DFT results

| formula | space group | functional | remark | maximum zone-center phonon frequency (no LO-TO splitting) [cm-1] |
|---|---|---|---|---|
| Ti4ZnInO2 | P-6m2, no. 187 | PET-OMAD-S (machine-learned potential) | without LO-TO splitting | 536 |
| TaNiCo4 | F-43m, no. 216 | PET-OMat-S (machine-learned potential) | without LO-TO splitting | 383 |